Crystal, Case, Theory, Remark, O K-edge absorption onset at a cross section of 0.25 Mb [eV], Absorption-weighted mean photon energy ⟨E⟩ at the O K edge from 528 to 548 eV [eV], Photon energy of the 1st of 2 absorption maxima at the oxygen K edge [eV], O K-edge photoabsorption peak location (no. 2 of 2) [eV]
amorphous InGaZnO4 of low density (5.53 g/cm³), "O atom (of a hydroxyl; neighbours Ga at 1.91 Å (which has 4 O), In at 2.08 Å (5 O); H at 0.989 Å; 0.99 Å from the defect) at interstitial H (charge +1; as a hydroxyl; nearest metals Ga at 2.4 Å, Ga at 2.5 Å, In at 2.7 Å, Ga at 2.8 Å and In at 3.5 Å), 1 eV broadening, energy scale calibrated to ZnO's measured peak", r2SCAN with a full core hole, such values missed their lab check; a learned potential made the glass, 533.14, 539.62, 536.4, 539.3